DFT results

Formula, Symmetry, Case, expt., Method, Remark, Result
SrSnTeO6, P312, -, -, MACE-MPA-0+D3(BJ) (machine-learned potential), -, compression modulus 89 GPa
barium uranium manganese sulfide Ba2UMnS6, Fm-3m, -, -, r²SCANh, -, maximum spin magnetic moment on a single atom 4.151 Bohr magnetons
O2Si, P1, "beryllium replacing silicon (site 2 of 4), 1 in 8", undoped O2Si (phase not stated): band gap = 9.0 eV (300 K), TASK, -, calculated largest energy gap near the Fermi level 7.361 eV; calculated energy of the lowest unoccupied state relative to the highest occupied state 0.505 eV
Ba-Mg-Au compound BaMgAu2, -, "film with its surfaces parallel to the (11-20) planes, about 14 Å thick (on the ordered crystal's own axes), with Pd for the outermost Au", -, DFT-HSE06, -, vacuum work function 2.98 eV
gold indium telluride AuInTe2, Pccm, -, -, PBEsol+D4, doubtful: it relaxed to a cell whose proportions differ from the given one's by over 8%, enthalpy of formation -0.10 eV per atom
Ag-Al compound AgAl, C2/m, -, -, DFT-r2SCAN, -, lattice parameter a 9.522 Å; unit-cell parameter b 3.935 Å; cell length c 8.192 Å; D_calc 6.798 g/cm³; average nearest-neighbor distance ⟨d_NN⟩ 2.698 Å; angle between the a and c axes of the conventional cell 120.9 deg
cesium silver gold iodide Cs3AgAuI, C2/c, -, -, DFT-PBEsol, -, volume per atom 51.0 Å^3/atom
Co5Ge2RuSi, Amm2, -, -, DFT-r2SCAN, -, "near-Fermi-level density of states (DOS, window half-width ≈ 0.4 eV) 0.729 states/eV per atom; spin polarisation of the electronic states near the Fermi level -60.87 %; maximum spin magnetic moment on a single atom 1.593 Bohr magnetons; enthalpy of mixing ΔH_mix from the P-62m end members Ru6Ge2Si and Co6Ge2Si -19.91 meV per atom"
Y2PtGa8, P4/mmm, "neutral Ga vacancy (site 2 of 3), 33-atom cell", -, DFT-r2SCAN, -, mean outward NN displacement Δr around the defect -0.037 Å; largest displacement of a host atom 0.109 Å
C5Si3TaTi, Cm, -, -, optB88-vdW, -, calculated VBM–CBM gap 0.00 eV
Ti6C3N2, C2/m, -, -, DFT-r2SCAN, -, lattice parameter a 5.278 Å; unit-cell parameter b 9.106 Å; cell length c 5.237 Å
PSU, P4/nmm, -, "ordered moment = 1.6 μB (ZrSiS type, for U)", sX-LDA, -, maximum spin magnetic moment on a single atom 2.746 Bohr magnetons